Simulation summary

compound & space group & method & result \\
\hline
Ba6PdPtAu2 & R3 & r²SCAN & partial DOS of Ba 5d states at E$_{F}$ per eV and Ba atom 0.49; partial DOS of Pd 4d states at E$_{F}$ per eV and Pd atom 0.045; partial DOS of Pt 5d states at E$_{F}$ per eV and Pt atom 0.050; partial DOS of Au 5d states at E$_{F}$ per eV and Au atom 0.015 \\
Ni$_{3}$Zn$_{2}$ & R$\bar{3}$m & r²SCAN & partial DOS of Ni 3d states at E$_{F}$ per eV and Ni atom 0.82; partial DOS of Zn 3d states at E$_{F}$ per eV and Zn atom 0.013 \\
Nb$_{2}$PtBe$_{2}$ & P4/mbm & r²SCAN & partial DOS of Nb 4d states at E$_{F}$ per eV and Nb atom 0.75; partial DOS of Pt 5d states at E$_{F}$ per eV and Pt atom 0.28 \\
CsNaMnS$_{3}$ & Cmcm & r2SCAN+rVV10 & partial DOS of Mn 3d states at E$_{F}$ per eV and Mn atom 0.27; partial DOS of S 3p states at E$_{F}$ per eV and S atom 0.36 \\